Simulation summary

| Compound | Space group | Case | Functional | Remark | Effective mass of electrons [m_0] |
|---|---|---|---|---|---|
| ordered In0.875Al0.125P0.25As0.75 | Pm | under 4 GPa | DFT-PBE | doubtful: the gap is so narrow that the bands may be inverted | 0.02 |
| Bi1 Li2 Nb1 O6 | R3 | - | AM05 | - | 0.63 |
| Ba2 O6 Pb1 Zr1 | P4/mmm | - | DFT-PBE | doubtful: the gap is so narrow that the bands may be inverted | 0.18 |
| ordered MoSSe0.25Te0.75 | Cm | -0.8% (100) biaxial strain | PBE+D3(BJ) | - | 0.78 |